{"compound": "Zr(NEtMe)4 adsorbed on bare Ir(111)", "system": "molecular adsorbate, areal density 0.63 nm⁻²", "method": "vdW-DF2", "shortest bond from adsorbate Zr to surface Ir [Å]": 3.04}